{"formula": "RhPoAt", "sg": "C2/m", "xc": "HSE06", "computed energy band gap [eV]": 0.18}